Computed values

Calculations on Cs3Al2H3F6 [P63/m] with PBEsol yield a band gap temperature coefficient near 300 K at fixed lattice of -1.803 meV/K, an electronic dielectric constant calculated with PBEsol of 1.90, a static dielectric constant (PBEsol) of 4 and a mean energy of the infrared-active phonon modes at the PBEsol level of 31 meV.
With PBEsol, we obtain for lanthanum oxyiodide (LaOI) [P4/nmm] a band gap temperature coefficient near 300 K at fixed lattice of -0.679 meV/K, an electronic dielectric constant calculated with PBEsol of 4.60, a static dielectric constant (PBEsol) of 12.1 and a mean energy of the infrared-active phonon modes at the PBEsol level of 33 meV.